HSE run on rutile SnO2 [P42/mnm, tetragonal], vacancy on the tin sublattice, charge -3, spin 1/2, about C1 symmetry, nucleus: Sn with 6 O at 1.96 to 2.11 Å, 3.84 Å from the atom with the most spin (remark: the isotropic part lacks core polarization) finished: principal ¹¹⁹Sn hyperfine value (smallest in size) = 11.1 MHz, principal ¹¹⁹Sn hyperfine value (middle in size) = 12.5 MHz, principal ¹¹⁹Sn hyperfine value (largest in size) = 12.8 MHz